DFT results

We ran r²SCAN on sodium selenite (Na2SeO3) (space group P21/c) and found that its ratio of bulk modulus to shear modulus is 1.66, its speed of longitudinal sound waves is 4.41 km/s, its shear sound velocity is 2.55 km/s, its Debye-averaged speed of sound is 2.83 km/s, its Debye temperature (ΘD) is 352 K and its κL,min is 0.92 W/(m·K).
We ran r²SCAN on Nb2CoB2 (space group Immm) (remark: metallic, and in good metals electrons carry most of the heat) and found that its ratio of bulk modulus to shear modulus is 1.43, its speed of longitudinal sound waves is 7.92 km/s, its shear sound velocity is 4.76 km/s, its Debye-averaged speed of sound is 5.27 km/s, its Debye temperature (ΘD) is 704 K and its κL,min is 2.0 W/(m·K).
We ran r²SCAN on PdMnY2C (space group P4/mmm) (remark: metallic, and in good metals electrons carry most of the heat) and found that its ratio of bulk modulus to shear modulus is 1.73, its speed of longitudinal sound waves is 5.33 km/s, its shear sound velocity is 3.05 km/s, its Debye-averaged speed of sound is 3.38 km/s, its Debye temperature (ΘD) is 379 K and its κL,min is 0.90 W/(m·K).
We ran r2SCAN+rVV10 on BSeF (space group P3m1) and found that its ratio of bulk modulus to shear modulus is 1.32, its speed of longitudinal sound waves is 4.40 km/s, its shear sound velocity is 2.70 km/s, its Debye-averaged speed of sound is 2.98 km/s, its Debye temperature (ΘD) is 354 K and its κL,min is 0.87 W/(m·K).
We ran r²SCAN on AlPdIrMn (space group I-4m2) (remark: metallic, and in good metals electrons carry most of the heat) and found that its ratio of bulk modulus to shear modulus is 2.41, its speed of longitudinal sound waves is 5.20 km/s, its shear sound velocity is 2.69 km/s, its Debye-averaged speed of sound is 3.01 km/s, its Debye temperature (ΘD) is 371 K and its κL,min is 1.0 W/(m·K).
When LaMn2SiN (space group Cmcm) is calculated with r²SCAN, the ratio of bulk modulus to shear modulus is 1.31, the speed of longitudinal sound waves is 5.68 km/s, the shear sound velocity is 3.49 km/s, the Debye-averaged speed of sound is 3.85 km/s, the Debye temperature (ΘD) is 455 K and the κL,min is 1.1 W/(m·K).
When AlGaLa2 (space group Amm2) is calculated with r²SCAN (remark: metallic, and in good metals electrons carry most of the heat), the ratio of bulk modulus to shear modulus is 2.94, the speed of longitudinal sound waves is 3.51 km/s, the shear sound velocity is 1.70 km/s, the Debye-averaged speed of sound is 1.91 km/s, the Debye temperature (ΘD) is 185 K and the κL,min is 0.41 W/(m·K).
When Pt9La2Sr (space group R-3m) is calculated with r²SCAN (remark: metallic, and in good metals electrons carry most of the heat), the ratio of bulk modulus to shear modulus is 3.02, the speed of longitudinal sound waves is 3.94 km/s, the shear sound velocity is 1.89 km/s, the Debye-averaged speed of sound is 2.12 km/s, the Debye temperature (ΘD) is 235 K and the κL,min is 0.60 W/(m·K).
When LaPt3As (space group P4/nmm) is calculated with r²SCAN (remark: metallic, and in good metals electrons carry most of the heat), the ratio of bulk modulus to shear modulus is 2.52, the speed of longitudinal sound waves is 4.13 km/s, the shear sound velocity is 2.10 km/s, the Debye-averaged speed of sound is 2.36 km/s, the Debye temperature (ΘD) is 261 K and the κL,min is 0.64 W/(m·K).
When MgNaP (space group P4/nmm) is calculated with r²SCAN, the ratio of bulk modulus to shear modulus is 1.63, the speed of longitudinal sound waves is 6.03 km/s, the shear sound velocity is 3.50 km/s, the Debye-averaged speed of sound is 3.89 km/s, the Debye temperature (ΘD) is 417 K and the κL,min is 0.94 W/(m·K).
When Ca2ZrTiGe2O10 (space group P-1) is calculated with r²SCAN, the ratio of bulk modulus to shear modulus is 1.88, the speed of longitudinal sound waves is 6.86 km/s, the shear sound velocity is 3.83 km/s, the Debye-averaged speed of sound is 4.26 km/s, the Debye temperature (ΘD) is 545 K and the κL,min is 1.5 W/(m·K).
We ran r²SCAN on La2Mn2O3Se2 (space group I4/mmm) and found that its ratio of bulk modulus to shear modulus is 1.86, its speed of longitudinal sound waves is 4.84 km/s, its shear sound velocity is 2.71 km/s, its Debye-averaged speed of sound is 3.01 km/s, its Debye temperature (ΘD) is 343 K and its κL,min is 0.83 W/(m·K).
We ran r²SCAN on Ir2AgF11 (space group I4/mcm) and found that its ratio of bulk modulus to shear modulus is 3.09, its speed of longitudinal sound waves is 2.91 km/s, its shear sound velocity is 1.39 km/s, its Debye-averaged speed of sound is 1.56 km/s, its Debye temperature (ΘD) is 188 K and its κL,min is 0.52 W/(m·K).
When CaIr2P (space group I41/amd) is calculated with r²SCAN (remark: metallic, and in good metals electrons carry most of the heat), the ratio of bulk modulus to shear modulus is 2.16, the speed of longitudinal sound waves is 5.08 km/s, the shear sound velocity is 2.72 km/s, the Debye-averaged speed of sound is 3.04 km/s, the Debye temperature (ΘD) is 349 K and the κL,min is 0.87 W/(m·K).
When SnHg2SiAs4 (space group I-4) is calculated with r2SCAN+rVV10, the ratio of bulk modulus to shear modulus is 2.21, the speed of longitudinal sound waves is 3.87 km/s, the shear sound velocity is 2.06 km/s, the Debye-averaged speed of sound is 2.30 km/s, the Debye temperature (ΘD) is 231 K and the κL,min is 0.51 W/(m·K).
When Sc4Cu2ZnGa (space group R-3m) is calculated with r²SCAN (remark: metallic, and in good metals electrons carry most of the heat), the ratio of bulk modulus to shear modulus is 2.04, the speed of longitudinal sound waves is 5.37 km/s, the shear sound velocity is 2.93 km/s, the Debye-averaged speed of sound is 3.27 km/s, the Debye temperature (ΘD) is 372 K and the κL,min is 0.92 W/(m·K).
When SrCuGa (space group P213) is calculated with r²SCAN (remark: metallic, and in good metals electrons carry most of the heat), the ratio of bulk modulus to shear modulus is 2.92, the speed of longitudinal sound waves is 3.81 km/s, the shear sound velocity is 1.85 km/s, the Debye-averaged speed of sound is 2.08 km/s, the Debye temperature (ΘD) is 216 K and the κL,min is 0.51 W/(m·K).
When MoLaO4Br (space group Pc) is calculated with r²SCAN, the ratio of bulk modulus to shear modulus is 2.29, the speed of longitudinal sound waves is 4.54 km/s, the shear sound velocity is 2.38 km/s, the Debye-averaged speed of sound is 2.67 km/s, the Debye temperature (ΘD) is 310 K and the κL,min is 0.79 W/(m·K).
When ZnZr4 (space group I4/m) is calculated with r²SCAN (remark: metallic, and in good metals electrons carry most of the heat), the ratio of bulk modulus to shear modulus is 2.59, the speed of longitudinal sound waves is 4.55 km/s, the shear sound velocity is 2.29 km/s, the Debye-averaged speed of sound is 2.57 km/s, the Debye temperature (ΘD) is 276 K and the κL,min is 0.66 W/(m·K).
We ran r²SCAN on Mg2Ba13 (space group P-1) (remark: metallic, and in good metals electrons carry most of the heat) and found that its ratio of bulk modulus to shear modulus is 1.56, its speed of longitudinal sound waves is 2.21 km/s, its shear sound velocity is 1.30 km/s, its Debye-averaged speed of sound is 1.44 km/s, its Debye temperature (ΘD) is 109 K and its κL,min is 0.17 W/(m·K).
We ran r2SCAN+U on VNbO4 (space group I41md) and found that its ratio of bulk modulus to shear modulus is 2.25, its speed of longitudinal sound waves is 8.25 km/s, its shear sound velocity is 4.35 km/s, its Debye-averaged speed of sound is 4.87 km/s, its Debye temperature (ΘD) is 650 K and its κL,min is 1.9 W/(m·K).
When In3Rh4Zr (space group I4/mmm) is calculated with r²SCAN (remark: metallic, and in good metals electrons carry most of the heat), the ratio of bulk modulus to shear modulus is 2.47, the speed of longitudinal sound waves is 5.05 km/s, the shear sound velocity is 2.59 km/s, the Debye-averaged speed of sound is 2.90 km/s, the Debye temperature (ΘD) is 338 K and the κL,min is 0.87 W/(m·K).
We ran r²SCAN on Co5Al4Si (space group P4/mmm) (remark: metallic, and in good metals electrons carry most of the heat) and found that its ratio of bulk modulus to shear modulus is 1.69, its speed of longitudinal sound waves is 7.48 km/s, its shear sound velocity is 4.30 km/s, its Debye-averaged speed of sound is 4.78 km/s, its Debye temperature (ΘD) is 637 K and its κL,min is 1.8 W/(m·K).
When CrInMgS4 (space group Imma) is calculated with r²SCAN, the ratio of bulk modulus to shear modulus is 2.43, the speed of longitudinal sound waves is 5.76 km/s, the shear sound velocity is 2.97 km/s, the Debye-averaged speed of sound is 3.32 km/s, the Debye temperature (ΘD) is 360 K and the κL,min is 0.86 W/(m·K).
When In2Ir4SrGe4 (space group I-42m) is calculated with r²SCAN, the ratio of bulk modulus to shear modulus is 1.72, the speed of longitudinal sound waves is 4.88 km/s, the shear sound velocity is 2.79 km/s, the Debye-averaged speed of sound is 3.10 km/s, the Debye temperature (ΘD) is 345 K and the κL,min is 0.81 W/(m·K).
We ran r²SCAN on InCu4Tb (space group F-43m) (remark: metallic, and in good metals electrons carry most of the heat) and found that its ratio of bulk modulus to shear modulus is 2.03, its speed of longitudinal sound waves is 4.51 km/s, its shear sound velocity is 2.46 km/s, its Debye-averaged speed of sound is 2.74 km/s, its Debye temperature (ΘD) is 328 K and its κL,min is 0.85 W/(m·K).
When Al4RhFe2 (space group P2/m) is calculated with r²SCAN (remark: metallic, and in good metals electrons carry most of the heat), the ratio of bulk modulus to shear modulus is 1.60, the speed of longitudinal sound waves is 6.69 km/s, the shear sound velocity is 3.91 km/s, the Debye-averaged speed of sound is 4.33 km/s, the Debye temperature (ΘD) is 534 K and the κL,min is 1.4 W/(m·K).
We ran r²SCAN on Pd8Sb2As (space group C2/m) (remark: metallic, and in good metals electrons carry most of the heat) and found that its ratio of bulk modulus to shear modulus is 5.39, its speed of longitudinal sound waves is 4.14 km/s, its shear sound velocity is 1.60 km/s, its Debye-averaged speed of sound is 1.81 km/s, its Debye temperature (ΘD) is 212 K and its κL,min is 0.63 W/(m·K).
When Rb5Cs3H8 (space group R-3m) is calculated with r2SCAN+rVV10, the ratio of bulk modulus to shear modulus is 1.47, the speed of longitudinal sound waves is 2.71 km/s, the shear sound velocity is 1.62 km/s, the Debye-averaged speed of sound is 1.79 km/s, the Debye temperature (ΘD) is 175 K and the κL,min is 0.36 W/(m·K).
When Ca2P2O7 (space group C2/m) is calculated with r²SCAN, the ratio of bulk modulus to shear modulus is 2.12, the speed of longitudinal sound waves is 7.41 km/s, the shear sound velocity is 3.99 km/s, the Debye-averaged speed of sound is 4.45 km/s, the Debye temperature (ΘD) is 563 K and the κL,min is 1.5 W/(m·K).
We ran r²SCAN on Sn3GaAg12 (space group P4/mmm) (remark: metallic, and in good metals electrons carry most of the heat) and found that its ratio of bulk modulus to shear modulus is 4.24, its speed of longitudinal sound waves is 3.49 km/s, its shear sound velocity is 1.48 km/s, its Debye-averaged speed of sound is 1.67 km/s, its Debye temperature (ΘD) is 189 K and its κL,min is 0.52 W/(m·K).
When Yb2ZnS2O14Te2 (space group P-1) is calculated with r²SCAN, the ratio of bulk modulus to shear modulus is 1.60, the speed of longitudinal sound waves is 3.85 km/s, the shear sound velocity is 2.25 km/s, the Debye-averaged speed of sound is 2.49 km/s, the Debye temperature (ΘD) is 306 K and the κL,min is 0.79 W/(m·K).